DFT results

When La replacing Hf in the TiN(001)/m-HfO2(010)/TiN(001) stack with 3.7 additional O per square nanometre (interface 1, 2.8 Å from the electrode's outermost plane, site with 6 O neighbours, 9.4×10¹³ per cm²) is calculated with hybrid DFT (HSE06) (remark: one site in one model; a hybrid's energy for a metal is a doubtful reference; not checked against measurements), the ΔEf at the electrode Fermi energy (reference states: dhcp-La, hcp-Hf) is 0.26 eV.

When Al on Zr's site in a stack of orthorhombic Hf0.5Zr0.5O2 between TiN(111) electrodes (2.8 Å from the electrode's outer plane at interface 1, at a site bonded to 6 O, 6.3×10¹³ per cm²) is calculated with hybrid DFT (HSE06) (remark: one site in one model; run without spin; a hybrid's energy for a metal is a doubtful reference; not checked against measurements), the formation energy with EF pinned to the electrode's Fermi level, against fcc Al and hcp Zr is 0.80 eV.